Simulation summary

| compound | space group | system | functional | remark | result |
|---|---|---|---|---|---|
| an isolated pair of neutral Al and Te atoms | - | lowest electronic state found, head-on collision, by centre-of-mass energy | scalar-relativistic CCSD(T) | not checked against measurements | apsis of the collision at 3000 eV 0.3668 Å |
| vacancy of Mo beside an adatom of H in free-standing monolayer 2H-MoSe2 | - | - | dielectric-dependent range-separated hybrid r²SCAN | such values missed their lab check | ε(0/+1) − E_v 0.47 eV; E_c − ε(0/+1) 1.97 eV; ε(+1/0) vs. vacuum -5.52 eV; ε(−1/0) − E_v 1.36 eV; E_c − ε(−1/0) 1.07 eV; ε(0/-1) vs. vacuum -4.62 eV |
| Y5Ni2Bi | I4/mcm | r2SCAN structure | GGA-PBEsol | - | ballistic conductance per unit area across the (001) plane 0.276 ×10¹⁵ S/m²; ballistic conductance per unit area across the (100) plane 0.275 ×10¹⁵ S/m²; ballistic conductance per unit area across the (110) plane 0.260 ×10¹⁵ S/m²; ballistic conductance per unit area across the (101) plane 0.287 ×10¹⁵ S/m²; ballistic conductance per unit area across the (111) plane 0.274 ×10¹⁵ S/m² |
| amorphous InZnO_x (In/Zn = 2/1) | - | Zn atom (bonded to 4 O at 1.91 to 2.03 Å), defect-free, quenched sample 1 | r²SCAN with semicore states | such values missed their lab check; a learned potential made the glass | zinc-67 quadrupolar coupling C_Q -22.2 MHz |